| crystal | symmetry | functional | bulk modulus [GPa] | experimental value |
|---|---|---|---|---|
| cubic perovskite KMnF3 | Pm-3m | rev-vdW-DF2 | 67 | bulk modulus = 63.22 GPa (perovskite, single crystal, 298 K, isothermal, ultrasonic pulse) |
| indium(III) arsenide | - | r2SCAN+rVV10, Reuss's bound at 300 K | 59 | bulk modulus = 60 GPa (zincblende) |